Computed values

- BaSrAg2O8 (P1), on the lattice of BaSrCu2O8: r²SCAN mean nearest-neighbour distance 1.823 Å, mean Ag-site bond distance (CN = 4) 1.993 Å
- γ′-Co4N, uniaxial ε_[001] = +2%, ε⊥ = 0: PBEsol mean nearest-neighbour distance 1.994 Å, minimum first-shell coordination distance d_min of N 1.835 Å, longest N bond length in the first coordination shell 1.871 Å
- In3S4 (Cmmm), in the unit cell of Sc3S4: r²SCAN mean nearest-neighbour distance 2.582 Å, mean In-site bond distance (CN = 6) 2.598 Å
- Ge2H6O2Se (Cmcm), in the unit cell of Ge2H6O2S: HSE06+D3 mean nearest-neighbour distance 1.550 Å, mean Se-site bond distance (CN = 2) 1.648 Å
- SnY3Mg2 (P-3m1), (0001) plane strained biaxially by +2.4%, remaining dimensions unchanged: r²SCAN mean nearest-neighbour distance 3.205 Å, minimum first-shell coordination distance d_min of Y 3.173 Å, longest Y bond length in the first coordination shell 3.862 Å
- Ga3In2P4Sb (Cm), uniaxial ε_[010] = +2.4%, ε⊥ = 0: r²SCAN mean nearest-neighbour distance 2.439 Å, minimum first-shell coordination distance d_min of P 2.376 Å, longest P bond length in the first coordination shell 2.577 Å
- Ga3Al2P2Sb3 (I-4m2), +4.5% shear strain between [110] and [001]: HSE06 mean nearest-neighbour distance 2.492 Å, minimum first-shell coordination distance d_min of Al 2.418 Å, longest Al bond length in the first coordination shell 2.642 Å
- SnS (Fm-3m), in the unit cell of GeS: r²SCAN mean nearest-neighbour distance 2.694 Å, mean Sn-site bond distance (CN = 6) 2.694 Å
- ZnIn2Se4, sheet: PBEsol mean nearest-neighbour distance 2.549 Å, out-of-plane distance between the outermost atoms 9.985 Å, cell parameter a 4.035 Å, avg. 1NN shell distance (Se site) 2.580 Å
- ScGeIO6 (P312): r²SCAN (remark: doubtful: two programs disagree under PBEsol) mean nearest-neighbour distance 1.966 Å, lattice parameter c 4.792 Å, mean Ge-site bond distance (CN = 6) 2.363 Å
- AgInSe2 (P-42_1m), in the unit cell of YAgSe2: PBEsol mean nearest-neighbour distance 2.676 Å, mean In-site bond distance (CN = 6) 2.827 Å
- PdTl2Se2 (Immm), in the unit cell of K2PdSe2: r²SCAN mean nearest-neighbour distance 2.835 Å, mean Tl-site bond distance (CN = 17) 3.773 Å